Computed values

Compound & Space group & Case & Functional & Remark & Result \\
\hline
Sc4TiO8 & C2/m & under biaxial strain of +1.5% in the (010) plane & DFT-PBEsol & without LO-TO splitting & highest phonon wavenumber at q = 0 (without LO–TO splitting) 690 cm-1 \\
LaIn2Al2 & I4/mmm & - & DFT-HSE06 & - & electronic DOS in a window of about ±0.4 eV centered on the Fermi energy 0.419 states/eV per atom; maximum zone-centre phonon frequency ω_max of the modelled cell 255.1 cm-1 \\
molybdenum diarsenide & C2/m & lattice fixed to that of TaAs2 & DFT-PBEsol & - & electronic DOS in a window of about ±0.2 eV centered on the Fermi energy 0.424 states/eV per atom \\
PbTiS2Se2 & P3m1 & lattice fixed to that of SnTiS2Se2 & r²SCAN+rVV10 & without LO-TO splitting & highest phonon wavenumber at q = 0 (without LO–TO splitting) 328 cm-1 \\
ordered Mg0.5Zn0.5Y & Fm-3m & - & HISS & - & elastic stiffness coefficient c44 50.57 GPa; Voigt-Reuss-Hill Poisson ratio ν_VRH 0.250; polycrystalline P-wave velocity 4.609 km s⁻¹; polycrystalline transverse sound velocity 2.661 km s⁻¹; Debye temperature ΘD from the average sound velocity 299.8 K \\
Na3InI6 & R-3 & - & DFT (LDA) & doubtful: it includes the strain energy of another functional's geometry & E_f -1.22 eV per atom \\
CrAu3 & Pm-3m & - & DFT-PBEsol & without LO-TO splitting & highest phonon wavenumber at q = 0 (without LO–TO splitting) 185 cm-1 \\
Zr2InS & R3m & - & PET-MAD-S 1.6 (machine-learned potential) & doubtful: it relaxed to a cell whose proportions differ from the given one's by over 8% & arithmetic mean of the Voigt and Reuss shear moduli 43.01 GPa; Young's modulus (Voigt–Reuss–Hill average) 114.5 GPa; elastic stiffness coefficient c11 157.6 GPa; elastic stiffness coefficient c12 86.70 GPa; elastic stiffness coefficient c13 93.66 GPa; elastic stiffness coefficient c33 154.8 GPa \\